MgAs4 (P21/c)
functional: WC
E_f: -0.20 eV/atom
experiment: MgAs4 (P41212): formation enthalpy = -126 kJ/mol (298 K)

cubic HfNiPtZn (F-43m, cubic)
functional: MACE-MPA-0 (machine-learned potential)
E_f: -0.67 eV/atom

tetragonal Co2FeNi2 (I4mm, tetragonal)
functional: PET-OMat-S (machine-learned potential)
E_f: -0.01 eV/atom

Nb2CSi (P63/mmc)
functional: r2SCAN+D3(BJ)+SOC
remark: doubtful: it includes the strain energy of another functional's geometry
E_f: -0.65 eV/atom

monoclinic Ge4MgO10Zn (C2, monoclinic)
functional: r2SCAN
E_f: -1.96 eV/atom

cubic Au3In (Fm-3m, cubic)
functional: WC
E_f: -0.10 eV/atom

hexagonal GeNbPt (P-6m2, hexagonal)
functional: LDA
remark: doubtful: it includes the strain energy of another functional's geometry
E_f: -0.52 eV/atom

monoclinic Al5InSSe5 (Cm, monoclinic)
functional: r2SCAN-L
remark: doubtful: it includes the strain energy of another functional's geometry
E_f: -0.81 eV/atom

tetragonal AuBa2Sb (P4/mmm, tetragonal)
functional: r2SCAN
E_f: -1.02 eV/atom

rhombohedral Ag3AsCs3P (R3m, rhombohedral)
functional: HSE06
E_f: -0.39 eV/atom

trigonal AgIn9Ni5 (P31m, trigonal)
functional: WC
remark: doubtful: it includes the strain energy of another functional's geometry
E_f: -0.09 eV/atom

Cu2ZnSnSeTe3 (Cm)
functional: PBEsol
E_f: -0.21 eV/atom

tetragonal FeHf4Pt (P4/mcc, tetragonal)
functional: r2SCAN+rVV10
E_f: -0.41 eV/atom

orthorhombic ordered Ba0.25Sr0.75O2 (Immm, orthorhombic)
functional: RPA@r2SCAN
E_f: -2.13 eV/atom

orthorhombic CaRhZn2 (Cmcm, orthorhombic)
functional: PBEsol
E_f: -0.38 eV/atom

monoclinic Ga2O7Ti2 (P21/c, monoclinic)
functional: r2SCAN
E_f: -2.67 eV/atom

tetragonal ordered ZrIn0.5Al0.5 (P4/mmm, tetragonal)
functional: r2SCAN+rVV10
E_f: -0.49 eV/atom

cubic AgCuSn (F-43m, cubic)
functional: PBEsol
E_f: 0.04 eV/atom

cubic Ag3NaSe4Zr (P-43m, cubic)
functional: MACE-MPA-0 (machine-learned potential)
E_f: -0.70 eV/atom

cubic AsGe3V12 (Fm-3, cubic)
functional: r2SCAN
E_f: -0.42 eV/atom

MnCr2Co6Ge3 (C2/m)
functional: N12
remark: doubtful: it includes the strain energy of another functional's geometry
E_f: -0.24 eV/atom

rhombohedral Ba3O9Sc4 (R-3m, rhombohedral)
functional: HSE06
E_f: -3.41 eV/atom

orthorhombic AsCu5Pt6 (Immm, orthorhombic)
functional: BEEF-vdW
remark: doubtful: it includes the strain energy of another functional's geometry
E_f: -0.15 eV/atom

orthorhombic ordered W1.5Mo1.5Al (Pmm2, orthorhombic)
functional: PET-OMAD-S (machine-learned potential)
E_f: -0.14 eV/atom

monoclinic Al6B2CIn3 (C2/m, monoclinic)
functional: PBEsol
E_f: 0.14 eV/atom

monoclinic Ag4GeHg2S6SiTe2 (Pm, monoclinic)
functional: PBEsol
E_f: -0.22 eV/atom

monoclinic K2Se4SrZn2 (C2/m, monoclinic)
functional: vdW-DF-cx
remark: doubtful: it includes the strain energy of another functional's geometry
E_f: -1.18 eV/atom

rhombohedral Al3As4Ga2P (R3m, rhombohedral)
functional: r2SCAN+rVV10
E_f: -0.55 eV/atom

monoclinic OsRuSe2Te2 (C2, monoclinic)
functional: AM05
remark: doubtful: it includes the strain energy of another functional's geometry
E_f: -0.15 eV/atom

tetragonal C3HfZr2 (I4/mmm, tetragonal)
functional: MS-PBEl
remark: doubtful: it includes the strain energy of another functional's geometry
E_f: -0.95 eV/atom

monoclinic AgNi3Sn3 (Cm, monoclinic)
functional: WC
remark: doubtful: it includes the strain energy of another functional's geometry
E_f: -0.07 eV/atom

BaRu2Ge2 (Fddd)
functional: BEEF-vdW
remark: doubtful: it includes the strain energy of another functional's geometry
E_f: -0.45 eV/atom